Computed values

[ωB97X-D3(BJ)] gaseous Zn(NH2)⁺, singlet, cation of: amidozinc: harm. freq. (mode 1/6, ascending) = 607 1/cm, harm. freq. (mode 2/6, ascending) = 761 1/cm, harm. freq. (mode 3/6, ascending) = 899 1/cm, harm. freq. (mode 4/6, ascending) = 1547 1/cm, harm. freq. (mode 5/6, ascending) = 3478 1/cm, harm. freq. (mode 6/6, ascending) = 3571 1/cm
[DFT (r2SCAN)] β-Si₃N₄, complex formed by carbon incorporated on the nitrogen sublattice and the hydrogen interstitial, charge 0, Cs symmetry, local vibrational mode: the 2nd highest of 2, a bend or wag of H across its bond to C (remark: may lie within the host's longitudinal optical band): harmonic wavenumber = 1176 1/cm, harmonic vibrational wavenumber after ¹²C → ¹³C isotopic substitution of the defect's C = 1168 1/cm
[DFT (PBEsol)] hydroxylated monoclinic HfO2(-111), with 2.3 terminal OH and 2.3 bridging OH per nm², band of the O-H stretch of hydrogen-bonded OH bonded to two Hf (one mode per cell) at the reacting site before the step O-H* + SiMe3Cl → O-SiMe3* + HCl, 1.3 nm² cell (remark: such values missed their lab check in r2SCAN+rVV10): harmonic wavenumber = 2687 1/cm
[DFT (PBEsol)] hydroxylated wurtzite ZnO(0001), with 5.6 bridging OH per nm², band of the O-H stretch of OH bonded to three Zn (3 modes per cell) at the reacting site before the step O-H* + MoO2Cl2 → O-MoO2Cl* + HCl, 1.1 nm² cell (remark: such values missed their lab check in r2SCAN+rVV10; the slab has an unscreened polarization field): mean harmonic wavenumber weighted by IR intensity = 3704 1/cm